DFT results

Formula; Symmetry; Case; Theory; Average DOS within approximately ±0.4 eV of the Fermi level [states/eV per atom]
Ti3Ge; I4/mmm; Ga at the Ge position, substituted fraction x = 1/9; DFT-PBEsol; 1.114
ScRhCoSi2; I-4m2; neutral Si-on-Co antisite defect, 25-atom supercell; DFT-r2SCAN; 0.460